First-principles data

[HSE06] GaAl3P4 (space group P-43m), Pb on Al's site, an ordered alloy: closest lead–phosphorus distance, charge state +1 = 2.56 Å, distance of the Pb atom from the lattice site, charge +1 = 0.00 Å